{"compound": "BaLaVMoO6", "space_group": "F-43m", "method": "r2SCAN, for the best-conducting or the mean polarisation", "remark": "above a zero of ε1 at 1.97 eV that is too damped to count", "energy of the lowest-lying plasmon mode for the most conducting or the mean polarization [eV]": 13.54}
{"compound": "Ho2NiGe6", "space_group": "Amm2, #38", "method": "r2SCAN, for the best-conducting or the mean polarisation", "remark": "above a zero of ε1 at 0.80 eV that is too damped to count", "energy of the lowest-lying plasmon mode for the most conducting or the mean polarization [eV]": 16.41}
{"compound": "Ca3FeSb", "space_group": "Pm-3m", "method": "r2SCAN, for the best-conducting or the mean polarisation", "remark": "above a zero of ε1 at 0.88 eV that is too damped to count", "energy of the lowest-lying plasmon mode for the most conducting or the mean polarization [eV]": 11.12}
{"compound": "TmMgS2", "space_group": "Fd-3m, #227", "method": "r2SCAN, for the best-conducting or the mean polarisation", "remark": "above a zero of ε1 at 1.79 eV that is too damped to count", "energy of the lowest-lying plasmon mode for the most conducting or the mean polarization [eV]": 18.79}